{"formula": "Br2Cl2CuInTl", "sg": "I4mm", "xc": "r2SCAN meta-GGA", "remark": "doubtful: it includes the strain energy of another functional's geometry", "total-energy difference E − E(ordered Cmcm) [meV atom⁻¹]": -1.367}
{"formula": "AgCNO", "sg": "Cm", "xc": "sX-LDA", "remark": "doubtful: it includes the strain energy of another functional's geometry", "total-energy difference E − E(ordered Cmcm) [meV atom⁻¹]": 34.87}